Simulation summary

According to SevenNet-0 (machine-learned potential), La2LuScO6 (P-6m2) has a bulk modulus B0 of 139 GPa.
At the DFT (r2SCAN) level, neutral interstitial Sb in Ga6PAs2Sb3 (Cm) (36-atom cell, from the pure elements) (remark: doubtful) shows a formation energy E_f of 3.64 eV.
At the r2SCAN+rVV10+SOC level, a (100) slab of Pt4Cu5Ge (P-1) (8.5 Å film) shows an average DOS within approximately ±0.2 eV of the Fermi level of 0.394 states/eV per atom.
According to DFT (LDA), a (100) slab of Pt2CuGa (I4/mmm) (4.0 Å film) (remark: doubtful: it includes the strain energy of another functional's geometry) has a surface energy per unit area of 2.28 J m⁻².
According to HSE06+D3(BJ), PoSbBr (P3m1) has a computed widest band gap in the vicinity of the Fermi level of 0.780 eV and a computed occupied-unoccupied gap of 0.780 eV.
According to DFT (r2SCAN), magnesium selenate (MgSeO4) (I-4) has an elastic tensor component C33 of 17.86 GPa, an elastic tensor component C44 of 5.51 GPa, a Poisson's ratio (Voigt–Reuss–Hill average) of 0.272, an aggregate compressional wave velocity VP of 2.926 km s⁻¹, a S-wave velocity of the polycrystalline material of 1.638 km s⁻¹ and a Debye temperature from elastic constants of 205.2 K.
At the revTPSS level, Cs2NaLiTe2 (P-4m2) shows a computed widest band gap in the vicinity of the Fermi level of 2.460 eV and a computed occupied-unoccupied gap of 2.460 eV.
At the DFT-PBEsol level, a (10-10) slab of PtAs (P63/mmc) (6.7 Å film) shows a work function Φ of 4.93 eV.
At the hybrid DFT (HSE06) level, a (110) slab of CoCr2Se4 (C2/m) (6.8 Å film) shows a computed bandgap of 0.00 eV.
According to DFT-PBEsol, K2AsPH2 (P1) has an average volume per atom of 25.4 Å³/atom.
At the DFT-PBEsol level, Hf5MoCu2 (Fmmm) (remark: doubtful: the cells may differ in a second way, such as a distortion that only some of them made, so their differences needn't come from the stated change) shows an average volume per atom of 17.9 Å³/atom.
According to rVV10, a sheet of InGaSeTe (P3m1) (2 layers) (remark: doubtful: the gap is so narrow that the bands may be crossed or inverted) has a computed min. direct gap of 0.137 eV.
Experiment gives bulk Y2O3 (Ia-3) a band gap of 5.6 eV (approximate). According to hybrid DFT (HSE06), a (001) slab of monoclinic yttrium oxide (C2/m) (5.6 Å film) has a computed min. direct gap of 2.399 eV.
According to vdW-DF2, Mn replacing Si (next to 3 Ge and 1 Sn) in Sn5Ge4Si3 (P3m1) (1 in 9) (remark: doubtful: the moment doesn't fit the electron count, so bands are partly filled on this k-mesh) has a computed occupied-unoccupied gap of 0.000 eV.
According to rev-vdW-DF2, Ti6PtSn2 (P-62m) has an average DOS within approximately ±0.4 eV of the Fermi level of 1.107 states/eV per atom.
According to DFT-PBEsol, Lu4Sc2Zn5Si (Cm) has an average DOS within approximately ±0.4 eV of the Fermi level of 0.678 states/eV per atom and a formation energy referenced to the Cmmm phases of Sc6Zn5Si and Lu6Zn5Si of 7.511 meV/atom.
At the DFT-PBEsol level, the (100) surface of La2GeS5 (Pbam) (3.9 Å film) shows an ionization energy of 5.94 eV.
When undoped Pb3O4 (red lead, P42/mbc) is measured, the band gap is 2.14 eV. At the HSE06+SOC level, Rh replacing Pb (6-fold site) in minium (red lead) (1 in 12) (remark: doubtful) shows a computed widest band gap in the vicinity of the Fermi level of 1.456 eV, a computed occupied-unoccupied gap of 1.456 eV, a net magnetic moment of the simulation cell (spin only) of 0.249 μB, a max. atomic spin moment ms of 0.144 μB and a maximum magnitude of the site-projected orbital moment of 0.133 μB.
According to DFT (r2SCAN), a (001) slab of ScZrGe (P4/nmm) (15.0 Å film) has a surface energy per unit area of 1.00 J m⁻².
According to DFT (LDA), a neutral Ca interstitial in Ca5Si2Bi (Fmmm) (32-atom cell) (remark: doubtful: the average over energy may be far from the value at the Fermi level itself, and can even change the other way) has an average DOS within approximately ±0.4 eV of the Fermi level of 0.460 states/eV per atom.
According to DFT-PBEsol, Au replacing In in φ-AgIn2 (I4/mcm) (1 in 16) has an energy of substitution of 0.16 eV.
At the DFT (r2SCAN) level, In substituting for Ge in BeCdGeO4 (I-4) (1 in 5) shows a computed widest band gap in the vicinity of the Fermi level of 2.456 eV and a computed occupied-unoccupied gap of 0.051 eV.
At the mBEEF level, Ni5Pt3Si4 (I-42m) shows an average DOS within approximately ±0.4 eV of the Fermi level of 0.402 states/eV per atom and a formation energy referenced to the I4/mmm phases of Pt2Si and Ni2Si of -36.51 meV/atom.
According to hybrid DFT (HSE06), ScNiAl4 (P21/m) has a computed bandgap of 0.00 eV.
At the PET-MAD-S 1.6 (machine-learned potential) level, a neutral Cu antisite on the Au site (next to 4 Au and 8 Cu) in Au3Cu5 (Cmmm) (32-atom cell, Cu-rich) shows a formation energy E_f of 0.04 eV.
At the hybrid DFT (HSE06) level, a (001) slab of Y5Ir2 (about 7 Å thick) shows a computed bandgap of 0.00 eV.
According to hybrid DFT (HSE06), Ti6PdSb (Pm-3) has a formation energy per atom of -0.40 eV/atom.
According to rVV10, P replacing S (next to 3 Hf) in HfTaS2Se2 (P3m1) (1 in 8) has an energy of substitution of 2.14 eV.
At the DFT (LDA) level, a neutral I vacancy defect (site 1 of 2) in Cs2NbClI5 (I4mm) (36-atom cell, from the pure elements) (remark: doubtful: it includes the strain energy of another functional's geometry) shows a formation energy E_f of 2.12 eV.
At the TM level, a (100) slab of BPSe4 (I-4) (11.2 Å film) shows an ionization energy of 5.33 eV.
At the r2SCAN+D3(BJ) level, S replacing Br in VBr2I (Cmcm) (1 in 16) (remark: doubtful: the cells may be in different spin or electronic states, so their differences needn't come from the stated change) shows a unit-cell edge length a of 11.29 Å, a length of lattice vector b of 6.918 Å, a unit-cell parameter c of 6.257 Å and a volume change per atom of -0.572 %.
At the vdW-DF2 level, a neutral Zn vacancy defect (4-fold site) in Zr2Zn3 (P4/mbm) (30-atom cell, Zr-rich) (remark: doubtful: it includes the strain energy of another functional's geometry) shows a formation energy E_f of 1.12 eV.